| Compound | Space group | Method | Remark | Incompressibility [GPa] |
|---|---|---|---|---|
| ScAsO4 | No. 63 | r2SCAN meta-GGA | - | 86 |
| YbLaSeS2 | No. 36 | DFT (PBEsol) | - | 78 |
| CrSc2H6 | No. 225 | PET-OMat-S+D3(BJ) (machine-learned potential) | - | 108 |
| Fe3B2 | P4/mbm | r2SCAN meta-GGA | doubtful | 232 |